compound  space group  method  result
triclinic Ag32Cu15Ga2O4(PO4)15  P1, #1  HSE06  calculated SOC-corrected band gap 1.27 eV
triclinic Cd16Ge16AsN31  P1, #1  r2SCANh  calculated SOC-corrected band gap 1.51 eV; ρ_calc 6.77 g/cm^3; E_hull (compound itself excluded from the hull) 34 meV/atom
monoclinic lithium gold niobium oxide (Li60AuNb11O60)  P2/m, #10  HSE06  calculated SOC-corrected band gap 3.39 eV
monoclinic Mg2ZnTe3O12  C2/m, #12  HSE06  calculated SOC-corrected band gap 3.58 eV; ρ_calc 5.44 g/cm^3; E_hull (compound itself excluded from the hull) 55 meV/atom
monoclinic Mg16TcAs7N24  Pm, #6  r2SCANh  calculated SOC-corrected band gap 1.23 eV; ρ_calc 3.85 g/cm^3; E_hull (compound itself excluded from the hull) 69 meV/atom
triclinic La8AuGaAl6O24  P-1, #2  r2SCANh  calculated SOC-corrected band gap 2.08 eV; ρ_calc 6.99 g/cm^3; E_hull (compound itself excluded from the hull) 90 meV/atom
monoclinic K23Tl(CN2)12  Cm, #8  HSE06  calculated SOC-corrected band gap 3.80 eV
tetragonal Zr15GeO32  I-42m, #121  HSE06  calculated SOC-corrected band gap 5.72 eV
triclinic indium gallium iridium oxide (In8Ga23IrO48)  P1, #1  HSE06  calculated SOC-corrected band gap 1.51 eV; ρ_calc 6.32 g/cm^3; E_hull (compound itself excluded from the hull) 16 meV/atom
rhombohedral TlRh15(BO3)16  R-3, #148  B3LYP  calculated SOC-corrected band gap 3.24 eV; ρ_calc 5.96 g/cm^3; E_hull (compound itself excluded from the hull) 15 meV/atom
Ba6Ge14OsSi9O54  Pm  HSE06  calculated SOC-corrected band gap 2.87 eV
monoclinic Cu4Ga3BTe8  C2, #5  HSE06  calculated SOC-corrected band gap 1.25 eV
Ga16RhSn6TaO40  P1  r2SCANh  calculated SOC-corrected band gap 1.88 eV; ρ_calc 6.03 g/cm^3; E_hull (compound itself excluded from the hull) 96 meV/atom
triclinic strontium bismuth vanadium oxide (SrBi7V8O32)  P1, #1  HSE06  calculated SOC-corrected band gap 1.19 eV
cubic barium rhodium niobium oxide (Ba2RhNbO6)  Fm-3m, #225  HSE06  calculated SOC-corrected band gap 2.81 eV; E_hull (compound itself excluded from the hull) 12 meV/atom
monoclinic strontium tin niobium oxide (Sr3SnNb8O24)  C2, #5  HSE06  calculated SOC-corrected band gap 3.11 eV